bare monoclinic HfO2(-111), C atom (in C2H6N; bonded to 3 H and N; one of 2 alike) of the adsorbed product of the step Hf(NMe2)4 → Hf(NMe2)3* + NMe2*, coverage 0.76 per nm² by r2SCAN ΔSCF on r2SCAN+rVV10 geometries (remark: its lab check passed, but had no case like this; the product may have lower forms) → C 1s binding energy (referenced to the vacuum level of the adsorbate-free surface, calibrated to one measured line) 289.88 eV
bare Cu(111), etch step CH3Cl(g) → CH3 (on 3 Cu) + Cl (on 3 Cu) (CH3Cl breaking its C-Cl bond), 0.88 nm² cell by transition-state theory on rev-vdW-DF2//r2SCAN+rVV10 (remark: not checked against measurements) → log10 of the reaction rate per free site (s⁻¹) from the gas at 1 Torr and 25 °C -4.1, log10 of the reaction rate per free site (s⁻¹) from the gas at 1 Torr and 250 °C -0.8, log10 of the reaction rate per free site (s⁻¹) from the gas at 1 Torr and 600 °C 1.3, log10 of the surface reaction rate constant in s⁻¹ at 25 °C, from the adsorbed state 1.6, log10 of the surface reaction rate constant in s⁻¹ at 250 °C, from the adsorbed state 6.6, log10 of the surface reaction rate constant in s⁻¹ at 600 °C, from the adsorbed state 9.4
reaction FeOCl(g) + e⁻ → FeCl⁺(g) + O(g) + 2e⁻ by ωB97M-V//ωB97X-D3(BJ) (remark: not checked against measurements; unsure, as CCSD(T) disagrees; a ground state's spin is unsure) → thermodynamic energy threshold E_thr at 0 K 12.25 eV
LuNiGa4 (Cmcm), r2SCAN structure, axes a < c < b by PBEsol + Boltzmann transport with a constant mean free path (remark: the same calculation in r2SCAN missed its lab check; so anisotropic that a polycrystal's value can lie far from the mean) → 295 K ordinary Hall coeff. (low field, B along a, − for electrons, + for holes) 1.13 ×10⁻¹⁰ m³/C, ordinary RH (B ∥ b, B → 0, 295 K) 3.69 ×10⁻¹⁰ m³/C, low-field ordinary Hall coefficient RH at 295 K for B ∥ c 2.89 ×10⁻¹⁰ m³/C, direction-averaged initial slope dρ_H/dB of the ordinary Hall resistivity at 295 K (negative if electron-like) 2.57 ×10⁻¹⁰ m³/C
the gas-phase dissociation GaMe3(NH3)⁺ → GaMe3⁺ + NH3 by ωB97M-V//ωB97X-D3(BJ) (remark: not checked against measurements) → dissociation energy (T = 0 K) 1.42 eV
a-InZnO (In:Zn = 1:1), Zn atom (neighbours O at 1.94, 1.97, 2.00 and 2.45 Å; H at 1.66 Å; nearest metal Zn at 2.68 Å; 1.66 Å from the defect) at interstitial H (charge 0; as H on metal; nearest metals Zn at 1.7 Å, In at 2.2 Å, Zn at 2.3 Å, In at 2.6 Å and Zn at 2.9 Å) by HSE06 on r2SCAN geometries (remark: a learned potential made the glass; the structure isn't a minimum in HSE06; this form is never the stable one in HSE06) → spin-up minus spin-down s-electron count in the atomic PAW sphere -0.005 electrons, p spin population ρp inside the atom's PAW sphere 0.011 electrons, d-orbital spin population in the atom's PAW sphere 0.074 electrons
a-InGaZnO (In:Ga:Zn = 2:1:2), O atom (bonded to 2 In, 1 Ga and 1 Zn at 1.91 to 2.30 Å), defect-free, quenched sample 3 by LAK on r2SCAN geometries (remark: such values missed their lab check; a learned potential made the glass) → ¹⁷O C_Q -1.89 MHz
beryllium-doped Hf₀.₅Zr₀.₅O₂, monoclinic P21/c polymorph, 3.12% cation-site substitution, 1.56% of O sites vacant as compensation, clamped to the polar phase's (111) plane at 0% biaxial strain, in its own lowest orientation, one quasi-random Zr16Hf15BeO63 cell by r2SCAN+rVV10 (remark: the monoclinic phase is strongly distorted) → ρ 7.615 g/cm^3, effective polar optical phonon frequency 272 cm⁻¹
bilayer ZrSe₂ (antiparallel, midway between AbC AcB and AbC BaC), at +2% biaxial strain, sites lettered from the bottom, anions in capitals by r2SCAN+rVV10 (remark: not checked against measurements) → relative energy ΔE (reference: AbC AcB stacking) 13.54 meV per unit cell, vdW gap d_vdW (atomic plane to atomic plane) 3.261 Å
splitting of chemisorbed SiH₃Cl into adsorbed SiH₃ and a chlorine adatom on Si-terminated TaSi₂(10-12) by r2SCAN+rVV10//rev-vdW-DF2 (remark: the same calculation in rev-vdW-DF2 missed its lab check; it probably has a faster way to split) → forward activation barrier from the adsorbed reactant 0.27 eV, apparent activation energy relative to the gas-phase reactant -0.76 eV
gallium(III) nitride, manganese-vacancy pair (MnGa–VGa), net spin 2 μB at charge -1 and 3 μB at charge -2 by HISS (remark: the spin is unsure; may be a broken-symmetry spin state; such values missed their lab check) → E(q = -1, Req of q = -2) − E(q = -1, Req of q = -1) 0.70 eV, Huang–Rhys factor on the q = -1 potential energy surface, starting from the q = -2 structure 16, ħω_eff, charge state q = -1, along the -1/-2 configuration coordinate 39 meV, E(q = -2, Req of q = -1) − E(q = -2, Req of q = -2) 0.74 eV, Huang–Rhys factor on the q = -2 potential energy surface, starting from the q = -1 structure 16, ħω_eff, charge state q = -2, along the -1/-2 configuration coordinate 41 meV
gaseous ScCl2(OEt), name: dichloro(ethoxo)scandium by ωB97X-D3(BJ) → zero-point energy 1.990 eV
surface reaction CH₃I_ads → CH₃_ads + I_ads on single-crystal Mo(321) by RPBE//rev-vdW-DF2 (remark: not checked against measurements) → reaction energy with each species adsorbed separately -2.23 eV
the gas-phase dissociative electron attachment e⁻ + SiH2(NH2) → SiH(NH2) + H⁻ by CCSD(T)//ωB97X-D3(BJ) (remark: not checked against measurements) → thermodynamic energy threshold E_thr at 0 K 1.43 eV
the gas-phase dissociative electron attachment e⁻ + H2NCH2CH2NH2 → NH2CH2CH2 + NH2⁻, parent molecule: ethylenediamine by PBE0-D3(BJ)//ωB97X-D3(BJ) (remark: not checked against measurements) → thermodynamic energy threshold E_thr at 0 K 3.01 eV
AlBr₂* → AlBr* + Br* step on the Al-terminated γ-TiAl(110) slab by r2SCAN+rVV10//rev-vdW-DF2 (remark: this method puts whole depositions too far uphill; the slab's lower magnetic state isn't used) → reaction energy with each species adsorbed separately 0.24 eV
Ta₂O₅ glass, reaction Ta-O + H2 → Ta-H + H-O of one molecule with one Ta-O bond, at one 1.95 Å bond picked as typical, with the attacked Ta bonded to 6 O, and the leaving O to 2 Ta at an angle of 145° to the bond by rev-vdW-DF2 on r2SCAN+rVV10 geometries (remark: not checked against measurements; a learned potential made the glass; the search is unsure in glasses with a metal) → pre-reaction complex (PRC) formation energy from the free gas molecule and the empty glass host 0.90 eV
amorphous Al2O3 with 7.2 OH per nm², reaction CoCp(CO)2 → Co(CO)2* + C5H5* (CoCp(CO)2 = dicarbonyl(cyclopentadienyl)cobalt), 1.11 nm² cell by r2SCAN+rVV10 (remark: not checked against measurements; one patch of a glass that a learned potential made; other bonds change too; the product is barely a minimum; the slab has a lower form) → ΔE, separated reactants → adsorbed products 1.29 eV
bare W(110) slab, N atom (bonded to 2 C, and to W of the surface) of intact adsorbed 1,2,4-triazole, coverage 0.88 per nm² by r2SCAN ΔSCF on r2SCAN+rVV10 geometries (remark: not checked against measurements) → core-level N 1s binding-energy shift (relative to N bonded to 2 C in gaseous triazole, after adding the adsorbate-free surface's work function) -1.91 eV, initial-state part of the N 1s shift (relative to N bonded to 2 C in gaseous triazole, after adding the adsorbate-free surface's work function) 1.67 eV, final-state (screening) part of the N 1s shift (relative to N bonded to 2 C in gaseous triazole, after adding the adsorbate-free surface's work function) -3.58 eV
amorphous In-Ga-Zn oxide (In:Ga:Zn = 5:1:6), In atom (bonded to 5 O; 3.77 Å from the defect) at an O vacancy (charge +2; the missing O was bonded to 3 In; nearest metals In at 2.3 Å, In at 2.5 Å, In at 3.0 Å, In at 3.2 Å and In at 3.3 Å) by LAK on r2SCAN geometries (remark: such values missed their lab check, which had only other elements; a learned potential made the glass; includes a lasting rearrangement of the glass) → C_Q(¹¹⁵In) 254 MHz
a-SiC:H (42 at.% H, Si₄₀C₄₄H₆₀), one triplet O2 molecule, at one cell's lowest site, centred 2.07 Å from the nearest atom of the undisturbed glass, closest contact O to H 1.97 Å by r2SCAN on r2SCAN+rVV10 geometries (remark: not checked against measurements; the glass is a bond-switching model; the search can miss sites where the gas takes an electron or reacts) → E_sol (vs. free gas, < 0 if bound) 0.37 eV
reaction SiHBr* → SiH* + Br* on Si-terminated ZrSi2(021) (axes c < a < b) by RPBE//rev-vdW-DF2 (remark: not checked against measurements) → reaction energy with each species adsorbed separately -0.67 eV
reaction Al(CH3)3* → Al(CH3)2* + CH3* on Al-terminated θ-CuAl2(001) precovered with 15.7 Al per nm², 1.46 nm² cell by rev-vdW-DF2 (remark: this method puts whole depositions too far uphill; the surface itself rearranges; an adsorbed state may be short-lived) → reaction energy with each species adsorbed separately -0.34 eV
isolated neutral Ar–Pd diatomic system, lowest electronic state found, the interaction energy over the bare nuclei's repulsion by scalar-relativistic r2SCAN (remark: not checked against measurements) → interatomic screening function at 0.6 Å separation 0.0433, interatomic screening function at 0.7 Å separation 0.0304, interatomic screening function at 0.8 Å separation 0.0205, interatomic screening function at 0.9 Å separation 0.0138, interatomic screening function at 1 Å separation 0.00951, interatomic screening function at 1.1 Å separation 0.00666
rutile SnO2 (P42/mnm), interstitial Co by r2SCAN with HSE06 band edges (remark: a lower state may be missing; less sure for a partly filled d or f shell; an unsure finite-size correction; the host's gap may be too narrow) → (+3/+2) triple donor level above the valence band 1.66 eV, (+3/+2) triple donor level below the conduction band 1.20 eV
P substituting for one Al atom at a depth of 5.4 Å in Al-terminated Al₃Ti(110) by r2SCAN+rVV10 on rescaled rev-vdW-DF2 geometries (remark: the same calculation in rev-vdW-DF2 missed its lab check on pure metals) → formation energy of substitutional P at the Al site relative to PH₃(g) − 3/2 H₂(g) and Al(s) -0.43 eV
a-InGaZnO (In:Ga:Zn = 3:1:1), In atom (bonded to 6 O; 3.98 Å from the defect) at an O vacancy holding one H (charge +1; as H on metal; the missing O was bonded to 1 In and 3 Zn; nearest metals In at 2.0 Å, Zn at 2.1 Å, Zn at 2.2 Å, Zn at 2.7 Å and Zn at 3.2 Å) by DFT (r2SCAN) (remark: not checked against measurements; a learned potential made the glass; without the cell's charged background, about 0.2 eV higher per unit of positive charge; with the core hole its sign may differ) → ΔEB(In 1s, initial state) with respect to the pristine-film In average -0.25 eV, In 1s binding energy shift in the initial-state approximation, relative to the same atom without the defect -0.01 eV
SiH2(NMe2)2 adsorbed on bare Co(0001), coverage 1.19 per nm², intact by r2SCAN+rVV10 (remark: at best metastable, as a reacted form is lower in r2SCAN+rVV10) → shortest adsorbate–surface Si–Co distance 2.24 Å, shortest adsorbate–surface N–Co distance 2.17 Å, shortest adsorbate–surface H–Co distance 1.58 Å, largest Δr(Si–H) upon adsorption 0.250 Å, largest Δr(Si–N) upon adsorption 0.095 Å, largest Δr(C–N) upon adsorption 0.025 Å
hydroxylated wurtzite ZnO(0001), with 5.6 bridging OH per nm², reaction O-H* + ZrCp(NMe2)3 → O-Zr(C5H5)(NMe2)2* + HNMe2 (first ligand exchange), 1.08 nm² cell by HSE06-D3(BJ)//r2SCAN+rVV10 (remark: not checked against measurements; other bonds change too; the polar slab has an unscreened field) → energy change on going from the separated reactants to the separated products -2.37 eV, E_rxn with the gaseous product still adsorbed, relative to the separated reactants -2.63 eV, product desorption energy 0.26 eV
reaction 3/2 RhSi(s) + Rh(C2H4)2Cp(g) → 1/2 Rh5Si3(s) + 23/4 C(s) + 13/4 CH4(g) by RPBE//rev-vdW-DF2 (remark: this method missed its lab check, putting depositions too far uphill) → electronic contribution to the reaction energy -4.54 eV, ΔG at 200 °C with each gas at 1 bar -5.87 eV, ΔG at 300 °C with each gas at 1 bar -6.13 eV, ΔG at 400 °C with each gas at 1 bar -6.37 eV
N_O in amorphous In-Ga-Zn-O (In:Ga:Zn = 1:4:1), at an O site originally bonded to Ga at 1.88 Å, Ga at 1.89 Å, Ga at 2.00 Å by hybrid DFT (HSE06) (remark: a learned potential made the glass; not checked against measurements, and a related check on crystals missed; a single hole may be bound too weakly; one site in one model; may include the glass's own relaxation; includes a lasting rearrangement of the glass) → effective correlation energy U -0.32 eV
cubic carbon (Fd-3m), hydrogen in an interstitial position (Hᵢ), in its lowest form at each charge by hybrid DFT (HSE06) → (0/−1) acceptor level above the valence band 3.95 eV, d(ET − EV)/dp, 0/-1 level 3 meV/GPa, linear pressure coefficient of E_CBM − ε(0/-1) 2 meV/GPa